- one adsorbed Al atom at a B-type step (triangular microfacet) of Al(111) with an alternating Al–Mn step edge: r2SCAN+rVV10 (remark: this method missed its lab check on barriers; the added element's arrangement is assumed) edge-diffusion activation barrier at the lower step edge (hop mechanism) 0.501 eV, step-edge crossing barrier for a downward hop, referenced to the adatom at the upper edge 0.307 eV, exchange barrier for interlayer transport down the step, measured from the upper-edge site 0.092 eV